Simulation summary

[HSE06] oxygen vacancy near the interface of silicon (001) with HfSiO4, 4.0 Å inside amorphous HfSiO4 from interface 1 between HfSiO4 and the upper (001) surface of Si, site with 2 Hf + 1 Si coordination (remark: one site in one model; includes a wider rearrangement of the stack; a nearby site is lower; a lower state of another sort isn't counted; the defect moves or rebonds away from this site; not converged with the cell's size; a lower structure may be missing; this method missed its lab check; includes rebonding): unrelaxed charge transition level (+1 → +2, initial-state geometry) with respect to the valence band top of Si = 0.03 eV, Franck-Condon relaxation energy in charge state +2 after the vertical transition from +1 = 0.57 eV, mass-weighted distortion ΔQ (+2/+1) = 27.0 amu^½ Å